DFT (r2SCAN) predicts that Sr2MnRh3Sb4 in P-4m2 has a mean Bader charge (Sr) of 1.41 e, a mean Bader charge (Mn) of 0.61 e, a mean Bader charge (Rh) of -0.84 e and a mean Bader charge (Sb) of -0.23 e.
r²SCAN+U+rVV10 predicts that Ni5PdBr12 in C2/m has a mean Bader charge (Ni) of 1.01 e, a mean Bader charge (Pd) of 0.64 e and a mean Bader charge (Br) of -0.47 e.
DFT (r2SCAN) predicts that Sr2Ru2O7 in Fd-3m has a mean Bader charge (Sr) of 1.60 e, a mean Bader charge (Ru) of 2.13 e and a mean Bader charge (O) of -1.07 e.
DFT (r2SCAN) predicts that CaPt2Ge3 in C2/m has a mean Bader charge (Ca) of 1.45 e, a mean Bader charge (Pt) of -1.09 e and a mean Bader charge (Ge) of 0.24 e.
r²SCAN+rVV10 gives C18H36B20Cu2 in P-1 a mean Bader charge (Cu) of 0.58 e, a mean Bader charge (B) of 0.82 e, a mean Bader charge (C) of -0.36 e and a mean Bader charge (H) of -0.31 e.
DFT (r2SCAN) gives Fe3Ni2Rh2 in C2/m a mean Bader charge (Fe) of 0.42 e, a mean Bader charge (Ni) of -0.03 e and a mean Bader charge (Rh) of -0.61 e.
DFT (r2SCAN) gives LaMg2Sn2 in I4/mmm a mean Bader charge (La) of 1.44 e, a mean Bader charge (Mg) of 1.46 e and a mean Bader charge (Sn) of -2.18 e.
DFT (r2SCAN) predicts that Nb4CuSi in P4/mcc has a mean Bader charge (Nb) of 0.60 e, a mean Bader charge (Cu) of -1.13 e and a mean Bader charge (Si) of -1.26 e.
r²SCAN+rVV10 gives Rb3SbS3 in P213 a mean Bader charge (Rb) of 0.81 e, a mean Bader charge (Sb) of 1.03 e and a mean Bader charge (S) of -1.15 e.
DFT (r2SCAN) gives SrCa2Ag3 in P4/mmm a mean Bader charge (Sr) of 1.27 e, a mean Bader charge (Ca) of 1.34 e and a mean Bader charge (Ag) of -1.32 e.
DFT (r2SCAN) gives ScNiRu2B in P4/mmm a mean Bader charge (Sc) of 1.62 e, a mean Bader charge (Ni) of -0.23 e, a mean Bader charge (Ru) of -0.52 e and a mean Bader charge (B) of -0.35 e.
DFT (r2SCAN) predicts that BaIrGa4 in Pmma has a mean Bader charge (Ba) of 1.21 e, a mean Bader charge (Ir) of -1.47 e and a mean Bader charge (Ga) of 0.06 e.